Simulation summary

We ran r²SCAN on Sr3CaSn4O12 [Pm] and found that its max. EO coefficient r_ij is 0.39 pm/V, its maximum n³r is 3.06 pm/V and its largest electro-optic n³r normalised to the permittivity along the field is 0.18 pm/V.

We ran r²SCAN on Zn3BeSe4 [I-42m] and found that its max. EO coefficient r_ij is 1.95 pm/V, its maximum n³r is 30.1 pm/V and its largest electro-optic n³r normalised to the permittivity along the field is 3.31 pm/V.

We ran r2SCAN and r2SCAN+rVV10 on Cs2TeO3 [P321] and found that its max. EO coefficient r_ij is 2.82 pm/V, its maximum n³r is 14.0 pm/V and its largest electro-optic n³r normalised to the permittivity along the field is 1.67 pm/V.

We ran r2SCAN and r2SCAN+rVV10 on TlTbP2Se6 [P21] and found that its max. EO coefficient r_ij is 4.08 pm/V, its maximum n³r is 82.8 pm/V and its largest electro-optic n³r normalised to the permittivity along the field is 7.06 pm/V.

We ran r2SCAN and r2SCAN+rVV10 on lecontite (NH4NaSO4·2H2O) and found that its max. EO coefficient r_ij is 0.77 pm/V, its maximum n³r is 2.47 pm/V and its largest electro-optic n³r normalised to the permittivity along the field is 0.50 pm/V.

When wurtzite-derived ZnSiN2 is calculated with r²SCAN, the max. EO coefficient r_ij is 0.26 pm/V, the maximum n³r is 2.60 pm/V and the largest electro-optic n³r normalised to the permittivity along the field is 0.28 pm/V.

We ran r²SCAN on ZnSe [R3m] and found that its max. EO coefficient r_ij is 2.75 pm/V, its maximum n³r is 44.3 pm/V and its largest electro-optic n³r normalised to the permittivity along the field is 4.63 pm/V.

We ran r²SCAN on Sr2Si5N8 [Pmn21] and found that its max. EO coefficient r_ij is 0.73 pm/V, its maximum n³r is 6.52 pm/V and its largest electro-optic n³r normalised to the permittivity along the field is 0.53 pm/V.